Computed values

PBEsol run on a-Al5Mo, rapidly cooled from the liquid state (remark: a learned potential made the glass) finished: minimum Mo–Mo interatomic distance = 2.59 Å, minimum Mo–Al nearest-neighbour separation = 2.45 Å, minimum Al–Al interatomic distance = 2.50 Å